At the HSE06 level, NaNbO2 (space group P63/mmc) shows a calculated least direct gap of 2.45 eV, a density of 5.68 g/cm³ and an energy above competing phases of -95 meV/atom.
According to HSE06, wurtzite-stannite Cu2CdSiSe4 has a calculated least direct gap of 1.57 eV.
At the r2SCAN level, Na3P11 (space group Pbcn) shows a calculated least direct gap of 2.03 eV.
According to HSE06, Au4I3Cl (space group Pmm2) has a calculated least direct gap of 2.65 eV.
At the HSE06 level, Ba4Zr3S10 (space group I4/mmm) shows a calculated least direct gap of 1.57 eV.
At the r2SCANh level, BaAgSeF (space group P4/nmm) shows a calculated least direct gap of 2.34 eV, a density of 6.34 g/cm³ and an energy above competing phases of -56 meV/atom.
At the HSE06 level, Rb2RaMgBr6 (space group Fm-3m) shows a calculated least direct gap of 4.87 eV.
At the HSEsol level, K2BaGeSe4 (space group I-42m) shows a calculated least direct gap of 2.72 eV, a density of 4.25 g/cm³ and an energy above competing phases of 32 meV/atom.